MgPbCl$_2$Br$_2$ (No. 8), on the lattice of MgCdCl2Br2 by HSE06@PBE → calculated band gap 3.51 eV
ordered Sc$_{0.75}$In$_{0.25}$N (No. 221), on the lattice of Sc3TiN4 by RPBE → calculated smallest direct gap 0.737 eV
ordered GaTe$_{0.25}$Se$_{0.5}$S$_{0.25}$ (No. 156), -1.5% biaxial strain in the (0001) plane by DFT (LDA) → calculated smallest direct gap 0.360 eV
Ti$_2$Ni (No. 227), -2.4% uniaxial strain along [001] by DFT (PBEsol) → density 5.963 g/cm³, mean distance to the nearest neighbour 2.491 Å, shortest distance from Ti to its first shell of neighbours 2.421 Å, longest distance from Ti to its first shell of neighbours 2.996 Å, mean transverse strain 0.956 %